Calculated properties

cubic Ir-Rh-Cd-Pb compound IrRhCdPb (space group F-43m) by HSE06 => volume per atom 17.1 Å³/atom
SiGe7 (space group P-4m2) by LDA => volume per atom 21.8 Å³/atom
η-AuSn4 (space group Ccce), uniaxial strain ∥ [100]: +3% by r2SCAN (remark: doubtful) => elastic strain energy 3.845 meV/atom
monoclinic Ga3InAsSb2P (space group Pm) by LDA => ΔEf -0.19 eV/atom